| Compound | System | Functional | Remark | Orders of magnitude by which uptake on Cu(111) is faster than on SiOCH at 150 °C | Orders of magnitude by which uptake on Cu(111) is faster than on SiOCH at 250 °C | Orders of magnitude by which uptake on Cu(111) is faster than on SiOCH at 350 °C |
|---|---|---|---|---|---|---|
| bare Cu(111) versus methylated amorphous SiO2 (a model of SiOCH), with 2.8 Si-CH3 and 1.4 OH per nm² | initial uptake of bis(cyclopentadienyl)ruthenium after the inhibitor pyridine (100 Pa; a layer with a one-molecule gap in each cell wherever it stays), precursor at 10 Pa | transition-state theory on rev-vdW-DF2//r²SCAN+rVV10 (no better than guessing on published processes) | this method missed its lab check on sticking probabilities; first steps on ideal surfaces, not a film's selectivity; one patch of a glass that a learned potential made; the slab may have a lower form; this approach missed its lab check on selectivity; uptake on Cu(111) is rough; uptake on SiOCH may be too low | 14.1 | 10.6 | 8.5 |